DFT results

zincblende gallium arsenide (space group F-43m), substitutional Ta on the Ga site; DFT (r2SCAN); distance from the Ta atom to its nearest neighbour, As (charge +2): 2.48 Å; displacement of the Ta atom from the lattice site (charge +2): 0.09 Å; distance from the Ta atom to its nearest neighbour, As (charge +1): 2.51 Å; displacement of the Ta atom from the lattice site (charge +1): 0.08 Å; distance from the Ta atom to its nearest neighbour, As (charge 0): 2.52 Å; displacement of the Ta atom from the lattice site (charge 0): 0.04 Å